Simulation summary

| Crystal | Symmetry | Case | Functional | Remark | Result |
|---|---|---|---|---|---|
| amorphous mixed oxide of indium, gallium and zinc in the atomic proportions 1:4:1 | - | O atom (bonded to 1 In, 1 Ga and 1 Zn at 1.89 to 2.07 Å), defect-free, quenched sample 3 | LAK on r²SCAN geometries | such values missed their lab check; a learned potential made the glass | ¹⁷O quadrupolar coupling constant C_Q 4.57 MHz |
| HfO2:Al,Mo (12.5 and 6.25 cat%, respectively) in the monoclinic P21/c phase | - | stress-free, one quasi-random Hf26Al4Mo2O64 cell | r²SCAN+rVV10 | not checked against measurements | shortest lattice parameter of the pseudocubic cell 5.052 angstrom; intermediate pseudocubic lattice parameter 5.077 angstrom; longest pseudocubic lattice parameter 5.296 angstrom |
| gaseous Si(OMe) | - | name: methoxosilicon | G0W0@ωB97X-D3(BJ)//ωB97X-D3(BJ) | not checked against measurements | binding energy of occupied level 7, counted from the highest, with levels of like energy grouped 16.0 eV; binding energy of occupied level 8, counted from the highest, with levels of like energy grouped 16.1 eV; binding energy of occupied level 9, counted from the highest, with levels of like energy grouped 17.6 eV; binding energy of occupied level 10, counted from the highest, with levels of like energy grouped 23.0 eV; binding energy of occupied level 11, counted from the highest, with levels of like energy grouped 31.5 eV |
| surface reaction CH2NH_ads → CH2_ads + NH_ads on NiAl(100), Al termination | - | - | optB88-vdW//rev-vdW-DF2 | not checked against measurements | ΔEr (each adsorbed species calculated separately) -0.56 eV |
| N_Si associated with H near the interface between SiO2 and Si(001), model 3 | - | 3.9 Å into the Si from interface 1 | HISS | one site in one model; not checked against measurements | passivation energy relative to H2 molecules (negative if exothermic) with the Fermi level at Si midgap -1.07 eV |
| SnS-type monolayer Sn2SSe with Sn and S in the upper half and Sn and Se in the lower half | - | in a form that is relaxed from a start with the two planes slid opposite ways, and the metals close together between the chalcogens, on the polar form's lattice | r²SCAN+rVV10 | not checked against measurements | total energy with respect to the polar structure 258.72 meV per 4-atom cell |
| CHCHCCC adsorbed on Al/Cu-terminated η2-CuAl(001) (axes b < c < a) | - | - | r²SCAN+rVV10//rev-vdW-DF2 | the same calculation in rev-vdW-DF2 missed its lab check | E_f (vs. CH4(g), H2(g)) 8.48 eV |
| amorphous mixed oxide of indium, gallium and zinc in the atomic proportions 3:2:1 | - | O atom (bonded to 1 Ga and 3 Zn; 2.98 Å from the defect) at interstitial H (charge +1; as a hydroxyl; nearest metals Ga at 2.4 Å, Zn at 2.5 Å, Ga at 2.8 Å, Zn at 2.9 Å and Ga at 3.1 Å) | r2SCAN | such values missed their lab check; a learned potential made the glass | ¹⁷O quadrupolar coupling constant C_Q -2.08 MHz; η (EFG) 0.47 |
| anatase (O2Ti) | - | substitutional chromium on the titanium site, charge 0, spin 1, about C2v symmetry, nucleus: O with 3 Ti at 1.93 to 1.98 Å, 3.8 Å from the atom with the most spin, mean of 4 alike | r²SCAN on HSE06 geometries | - | ¹⁷O quadrupole coupling constant -1.01 MHz; site spin magnetisation (Voronoi-cell integration) -0.004 electrons |
| Mo | Im-3m, No. 229 | substitutional Ti-Cl pair (both on Mo sites), 108-site supercell, 4.15 Å apart, on lattice sites 4.46 Å apart, sharing 2 host neighbours | r2SCAN | this method missed its lab check on indium's pairs in Cu and Ag | binding energy of the complex (positive if association is favoured) 0.014 eV |
| the gas-phase dissociative electron attachment e⁻ + Sn(hmds)(OH) → Sn(hmds) + OH⁻ | - | hmds: bis(trimethylsilyl)amido | PBE0-D3(BJ)//ωB97X-D3(BJ) | not checked against measurements | thermodynamic threshold energy at 0 K 2.29 eV |
| substitutional W on an In site near the amorphous HfO2/amorphous In3GaZn2O8 interface | - | 0.7 Å into the amorphous In3GaZn2O8 from interface 2, at a site bonded to 6 O, Fermi level at the VBM of amorphous In3GaZn2O8, against bcc W and tetragonal In | r2SCAN | one site in one model; not checked against measurements | defect formation energy in charge state +1 -1.81 eV |
| 1L SnGeSSe (SnS-type, top Ge/S, bottom Sn/Se) | - | in a form that is relaxed from a start with the two planes slid opposite ways, and the metals close together between the chalcogens, on the polar form's lattice | r²SCAN+rVV10 | not checked against measurements | total energy with respect to the polar structure 15.13 meV per 4-atom cell |
| surface-fluorinated monoclinic HfO2(001) bearing 7.6 bridging fluorine atoms per square nanometer | - | N atom (bonded to 2 C and Si, and to Hf of the surface) of intact adsorbed SiMe2(NMe2)2, coverage 0.95 per nm² | PBEsol ΔSCF on r²SCAN+rVV10 geometries | its lab check passed, but had no case like this; one of several forms of this termination; the surface is metastable, as it has a lower form | BE(N 1s) relative to E_vac of the surface prior to adsorption (single-line experimental calibration) 404.71 eV |
| β-Si3N4(10-10) with 4.5 NH2 and 4.5 NH per nm², after adsorbing 0.8 HCl per nm² | - | 1.32 nm² cell | r²SCAN+rVV10 | - | mean Bader charge (added Cl held by hydrogen bonds alone) -0.81 e |
| second intermediate in the aqueous cleavage of the Si-N bond of Si(NH2)F2-NHSiH3 (a cluster model of silicon nitride) by HF with H3PO4 | - | 3 further explicit waters, etchant at 1 mol/L, its parts already together, associative path; at this point: adduct | ωB97M-V/SMD//B3LYP-D4 | - | Wiberg bond index of the Si–N bond to the leaving group 0.62; IAO charge on the central Si atom 1.88 e; IAO charge on the leaving N -1.16 e; Wiberg bond index of the newly formed Si–O bond 0.44 |
| crystalline silicon (Fd-3m) with 7.7×10²⁰ cm⁻³ of zinc impurities occupying 1.56% of the lattice sites | - | periodic array of neutral dopants, at the undoped r2SCAN lattice, no spin-orbit coupling | r2SCAN | the same calculation in HSE06 missed its lab check | theoretical doping-induced band gap change between the host-like band edges -0.220 eV |
| MgO | Fm-3m | Na on Mg's site next to a vacancy of O, charge 0, spin 1/2, about C4v symmetry, nucleus: Na with 5 O at 2.21 to 2.22 Å, part of the defect, 4.27 Å from the atom with the most spin | DD-PBE0 on HSE06 geometries | - | sodium-23 electric quadrupole coupling constant eQV_zz/h 4.23 MHz; site spin magnetisation (Voronoi-cell integration) 0.109 electrons |
| reaction Cu(hfac)2(g) + chd(g) → Cu(s) + 2 Hhfac(g) + C6H6(g) | - | Hhfac: hexafluoroacetylacetone (enol), chd: 1,3-cyclohexadiene, hfac: hexafluoroacetylacetonate | optB88-vdW//rev-vdW-DF2 | this method missed its lab check, putting depositions too far uphill | reaction energy from total electronic energies -1.08 eV; ΔrG at 200 °C, pi = 1 bar for every gas -1.95 eV; ΔrG at 300 °C, pi = 1 bar for every gas -2.11 eV; ΔrG at 400 °C, pi = 1 bar for every gas -2.28 eV |
| (Mg, Hf)-codoped w-AlN with Mg on 16.7% and Hf on 16.7% of cation sites | - | (0001) film at 0% biaxial strain, one quasi-random Al32Mg8Hf8N48 cell, uniform polarization reversal through the layered hexagonal structure | HSE06 on r²SCAN+rVV10 geometries | - | theoretical bandgap (at the transition state) 1.9 eV |
| amorphous mixed oxide of indium, gallium and zinc in the atomic proportions 10:1:1 | - | O atom (bonded to 3 In and 1 Zn at 2.07 to 2.27 Å), defect-free, quenched sample 7 | LAK on r²SCAN geometries | such values missed their lab check; a learned potential made the glass | ¹⁷O quadrupolar coupling constant C_Q 2.79 MHz |
| an intermediate of the gas-phase ligand exchange Nb(N(CH3)2)5 + BH3 → NbH(N(CH3)2)4 + BH2N(CH3)2 | - | singlet, with both the old and the new bonds | ωB97X-D3(BJ) | - | d(B–N) for the bond formed by the reaction 1.57 angstrom; B-N MBO (bond formed on reaction) 0.74 |
| otherwise hydrogen-covered silicon (110) face | - | those unreacted Si-H bonds that were held in place (7 per cell) around the step SiH2Cl2(g) → SiH2Cl* + Cl* (at two bonded surface atoms (bare Ge and bare Ge)), 1.3 nm² cell | finite-field PBEsol | not checked against measurements; the product may have lower forms; each bond is taken as a local mode | integrated molar absorption coefficient summed over their IR stretching bands (after the step, field normal to the surface) 35 km/mol |
| 4H-CSi | - | substitutional cadmium on the carbon site, 4H polytype, hexagonal (h) C site, neutral, 2 unpaired electrons, averaged over directions | PBEsol (partly with r²SCAN force constants) + T-matrix and Boltzmann transport | the same calculation in r2SCAN missed its lab check; leaves out scattering by the defect's spin or reorientation; from a small supercell, whose images affect the defect strongly | defect density threshold for 10% suppression of κph at room temperature 1.6e+18 cm^-3; defect density threshold for 50% suppression of κph at room temperature 2.5e+19 cm^-3 |